First-principles data

r²SCAN+D3 predicts that amorphous Ge₂₂Se₇₈ (remark: a learned potential made the glass) has a formation energy of -0.104 eV/atom. r²SCAN+D3 gives amorphous As24Ga14Ge11.5Se50.5 (remark: a learned potential made the glass) a formation energy of -0.227 eV/atom. r²SCAN+D3 predicts that amorphous Ge₁₈Te₈₂ (remark: a learned potential made the glass) has a formation energy of 0.0807 eV/atom. r²SCAN+D3 predicts that amorphous Se₈₃Si₁₇ (remark: a learned potential made the glass) has a formation energy of -0.166 eV/atom. r²SCAN predicts that amorphous Mg₀.₅Si₀.₅OxNy (N/(N+O) = 0.38) (remark: a learned potential made the glass) has a formation energy of -2.172 eV/atom. r²SCAN gives amorphous Si₀.₉₅La₀.₀₅OxNy (N/(N+O) = 0.16) (remark: a learned potential made the glass) a formation energy of -2.599 eV/atom. r²SCAN+D3 predicts that amorphous As₂₄Ge₂₄Se₅₂ (remark: a learned potential made the glass) has a formation energy of -0.0970 eV/atom.